First-principles data

Task: estimate the r²SCAN with a full core hole result for an O atom (neighbours Ga at 1.91 Å (which has 5 O), In at 2.11 Å (5 O), In at 2.15 Å (6 O); 2.41 Å from the defect) at an O vacancy (charge 0; the missing O was bonded to 1 In and 3 Ga; nearest metals Ga at 1.8 Å, Ga at 2.3 Å, Ga at 2.3 Å, In at 2.4 Å and Ga at 3.6 Å) in InGaZnO$_{4}$ in the amorphous state (1 eV broadening, energy scale calibrated to ZnO's measured peak) (remark: such values missed their lab check; a learned potential made the glass; it may ionize in a larger cell).
Answer: O K-edge absorption threshold (taken at a cross-section of 0.25 Mb) 531.47 eV, absorption-weighted mean photon energy ⟨E⟩ at the O K edge from 528 to 548 eV 538.41 eV, X-ray absorption peak energy E$_{p}$ (O K edge, 1st of 5 peaks) 533.2 eV, O K-edge XAS peak position (peak 2 of 5) 535.9 eV, energy position of peak 3 of 5 in the O K-edge absorption spectrum 538.5 eV and O K-edge XANES peak energy (peak 4 of 5) 540.8 eV